{"compound": "Mg2ZrPd9", "space_group": "P4/mmm, no. 123", "method": "r²SCAN", "imaginary part of the interband dielectric function at 3 eV": 11, "imaginary part of the interband dielectric function at 5 eV": 6.3}
{"compound": "NdIrSi", "space_group": "P213, no. 198", "method": "r²SCAN", "imaginary part of the interband dielectric function at 3 eV": 12, "imaginary part of the interband dielectric function at 5 eV": 7.9}